Computed values

CdHgZn2S4 (I-42m), on the lattice of MgHgZn2S4; r2SCAN; min. optical phonon freq. at Γ (imag. as negative) 46.79 1/cm; mean electronic dielectric constant ε∞ 6.141; polarization-averaged long-wavelength refractive index 2.478